Ba2 Ca1 H6 O16 P4 (P2₁/c), (010) facet, terminated by H over O, O, PO and H, from the bulk band edges | r²SCAN | VBM depth below vacuum 7.36 eV